At the PBEsol level, the point defect Pt_Fe in FeNiCu [P3m1] (1 in 9) shows a density of states within about 0.4 eV of the Fermi level of 0.866 states/eV per atom, a spin polarisation near the Fermi level of -45.02 %, a net spin moment of the cell of 25.48 μB and a largest spin moment on one atom of 2.459 μB. At the rSCAN level, the point defect Sb_Si (site 5 of 5) in Si4C [I-4m2] (6.25% Sb) shows a density of states within about 0.4 eV of the Fermi level of 0.132 states/eV per atom. According to rVV10, the neutral point defect C_i in Au (27-atom cell) (remark: doubtful: the k-mesh, or the interpolation on it, may be too coarse) has a density of states within about 0.4 eV of the Fermi level of 0.347 states/eV per atom. At the LDA level, Ru2CoNiAl4 [Cmmm] shows a density of states within about 0.4 eV of the Fermi level of 0.515 states/eV per atom. At the PBEsol level, the point defect Ni_Cu in TiCuAl4 [I4/mmm] (1 in 4) (remark: doubtful) shows a density of states within about 0.4 eV of the Fermi level of 0.765 states/eV per atom. At the PBE level, CuAu-I-type PtMn shows a density of states within about 0.4 eV of the Fermi level of 0.523 states/eV per atom and a largest spin moment on one atom of 3.636 μB. Experimentally, it has an ordered moment of 4.3 μB (for Mn, neutron diffraction). According to LDA, Hf3CN2 [P2/m] has a density of states within about 0.4 eV of the Fermi level of 0.255 states/eV per atom. According to PBE, a neutral Ti vacancy (site 1 of 2) in Ti4ZnSiC2 [P-6m2] (32-atom cell) has a density of states within about 0.4 eV of the Fermi level of 0.578 states/eV per atom.